With r2SCAN+rVV10, we obtain for KVOCl$_{4}$ (C2) an average Bader volume of K of 20.0 Å³, an average Bader volume of V of 7.6 Å³, an average Bader volume of O of 14.8 Å³ and an average Bader volume of Cl of 28.8 Å³.